r2SCAN on HSE06 geometries gives a Si vacancy defect in Si2N2O (space group Cmc2_1) (charge -1, spin 1/2, about C1 symmetry, nucleus: N with 2 Si at 1.71 Å, with the most spin) (remark: this charge is never the stable one; in a test radical the isotropic part was over 25% off the all-electron value) a ¹⁴N Fermi contact hyperfine constant of 51.7 MHz and an axial part b of the ¹⁴N hyperfine interaction (A∥ = a_iso + 2b) of 38.7 MHz.
DD-PBE0 on HSE06 geometries predicts that a C substitutional on Si in beta-Si3N4 (charge -3, spin 1/2, about C1 symmetry, nucleus: N with 3 Si at 1.66 to 1.89 Å, 2.51 Å from the atom with the most spin) (remark: this charge is never the stable one) has a ¹⁴N Fermi contact hyperfine constant of 8.24 MHz, an axial part b of the ¹⁴N hyperfine interaction (A∥ = a_iso + 2b) of 2.01 MHz, a quadrupolar coupling constant CQ for nitrogen-14 of -2.03 MHz and a N↑ − N↓ in the atom's Voronoi cell of 0.035 electrons.
r2SCAN on HSE06 geometries gives a complex of an Al vacancy defect and H in an interstitial position in w-AlN (charge -1, spin 1/2, about Cs symmetry, nucleus: N with 4 Al at 1.89 to 1.90 Å, 2.88 Å from the atom with the most spin) (remark: in a test radical the isotropic part was over 25% off the all-electron value) a ¹⁴N Fermi contact hyperfine constant of 4.55 MHz and an axial part b of the ¹⁴N hyperfine interaction (A∥ = a_iso + 2b) of 2.29 MHz.
DD-PBE0 on HSE06 geometries gives a complex of a Si substitutional on Ga and a Ga vacancy defect in wurtzite GaN (charge -1, spin 1/2, about C1 symmetry, nucleus: N with 3 Ga at 1.92 to 1.93 Å, with the most spin) a ¹⁴N Fermi contact hyperfine constant of 34.2 MHz, an axial part b of the ¹⁴N hyperfine interaction (A∥ = a_iso + 2b) of 37.7 MHz, a quadrupolar coupling constant CQ for nitrogen-14 of 3.97 MHz and a N↑ − N↓ in the atom's Voronoi cell of 0.824 electrons.
HSE06 predicts that a complex of a Ge substitutional on Si and a N substitutional on O in α-quartz SiO2 (charge +1, spin 1, about C1 symmetry, nucleus: N with 1 Si at 1.81 Å and 1 Ge at 1.90 Å, part of the defect and with the most spin) has a ¹⁴N Fermi contact hyperfine constant of 29.0 MHz, an axial part b of the ¹⁴N hyperfine interaction (A∥ = a_iso + 2b) of -22.1 MHz, a quadrupolar coupling constant CQ for nitrogen-14 of -4.15 MHz, a quadrupole asymmetry parameter of 0.02, a N↑ − N↓ in the atom's Voronoi cell of 1.801 electrons and an integrated s spin density inside the atomic PAW sphere of 0.044 electrons.
DD-PBE0 on HSE06 geometries predicts that N in an interstitial position in m-HfO2 (charge +2, spin 1/2, about C1 symmetry, nucleus: N with 2 O at 1.35 to 1.36 Å and 4 Hf at 2.40 to 2.93 Å, part of the defect and with the most spin) has a ¹⁴N Fermi contact hyperfine constant of 42.6 MHz, an axial part b of the ¹⁴N hyperfine interaction (A∥ = a_iso + 2b) of 42.5 MHz, a quadrupolar coupling constant CQ for nitrogen-14 of 5.16 MHz and a N↑ − N↓ in the atom's Voronoi cell of 0.671 electrons.
PBEsol on HSE06 geometries predicts that a complex of a F substitutional on O and a N substitutional on O in InGaZnO4 (space group P2/m) (Ga and Zn ordered in rows, charge +1, spin 1/2, on the O site with 2 Ga and 2 Zn at a mean 2.03 Å and the O site with 3 In and 1 Zn at a mean 2.12 Å, about Cs symmetry, nucleus: N with 2 Ga at 1.92 Å and 1 Zn at 1.95 Å, part of the defect and with the most spin) has a ¹⁴N Fermi contact hyperfine constant of 24.7 MHz, an axial part b of the ¹⁴N hyperfine interaction (A∥ = a_iso + 2b) of 35.1 MHz, a quadrupolar coupling constant CQ for nitrogen-14 of 3.76 MHz and a N↑ − N↓ in the atom's Voronoi cell of 0.757 electrons.
HSE06 gives a N substitutional on O in bixbyite In2O3 (space group Ia-3) (charge +3, spin 1, about C1 symmetry, nucleus: N with 1 O at 1.26 Å and 1 In at 2.32 Å, part of the defect and with the most spin) a ¹⁴N Fermi contact hyperfine constant of 19.4 MHz, an axial part b of the ¹⁴N hyperfine interaction (A∥ = a_iso + 2b) of -17.4 MHz, a quadrupolar coupling constant CQ for nitrogen-14 of 1.93 MHz, a quadrupole asymmetry parameter of 0.10, a N↑ − N↓ in the atom's Voronoi cell of 1.226 electrons and an integrated s spin density inside the atomic PAW sphere of 0.028 electrons.
DD-PBE0 on HSE06 geometries predicts that a N substitutional on O in anatase (TiO2) (charge +2, spin 1/2, about Cs symmetry, nucleus: N with 1 O at 1.37 Å and 3 Ti at 1.97 to 2.69 Å, part of the defect and with the most spin) (remark: this charge is never the stable one) has a ¹⁴N Fermi contact hyperfine constant of 24.4 MHz, an axial part b of the ¹⁴N hyperfine interaction (A∥ = a_iso + 2b) of 36.8 MHz and a N↑ − N↓ in the atom's Voronoi cell of 0.698 electrons.
PBEsol on HSE06 geometries predicts that a complex of a N substitutional on O and H in an interstitial position in α-Al2O3 (space group R-3c) (charge +1, spin 1/2, about C1 symmetry, nucleus: N with 1 H at 1.03 Å and 4 Al at 1.93 to 2.22 Å, part of the defect and with the most spin) has a ¹⁴N Fermi contact hyperfine constant of 12.1 MHz, an axial part b of the ¹⁴N hyperfine interaction (A∥ = a_iso + 2b) of 27.4 MHz, a quadrupolar coupling constant CQ for nitrogen-14 of 3.50 MHz and a N↑ − N↓ in the atom's Voronoi cell of 0.514 electrons.
DD-PBE0 on HSE06 geometries predicts that a complex of a B substitutional on C and a N substitutional on C in 4H-SiC (4H polytype, charge +1, spin 1/2, on the hexagonal site of C and the quasi-cubic site of C, about C1 symmetry, nucleus: N with 4 Si at 1.89 to 1.91 Å, part of the defect, 3.09 Å from the atom with the most spin) has a ¹⁴N Fermi contact hyperfine constant of -0.18 MHz, an axial part b of the ¹⁴N hyperfine interaction (A∥ = a_iso + 2b) of 0.34 MHz, a quadrupolar coupling constant CQ for nitrogen-14 of -0.30 MHz and a N↑ − N↓ in the atom's Voronoi cell of 0.004 electrons.